Simulation summary

## 3C-SiC, Mn substituting for Si, 3C polytype, charge 0, spin 3/2, about Cs symmetry, nucleus: Si with 4 C at 1.87 to 1.89 Å, 3.12 Å from the atom with the most spin, mean of 2 alike
PBEsol on HSE06 geometries results
remark: the isotropic part lacks core polarization
A_iso(²⁹Si): -11.8 MHz
A_dip(²⁹Si) (A∥ = A_iso + 2A_dip): -0.88 MHz

## diamond cubic Si in Fd-3m, In on Si's site next to Te on Si's site, charge 0, spin 1/2, about C3v symmetry, nucleus: Si with 4 Si at 2.35 to 2.36 Å, 3.63 Å from the atom with the most spin, mean of 6 alike
DD-PBE0 on HSE06 geometries results
remark: the cell is far too small for this state; the isotropic part lacks core polarization
A_iso(²⁹Si): -10.4 MHz
A_dip(²⁹Si) (A∥ = A_iso + 2A_dip): -0.49 MHz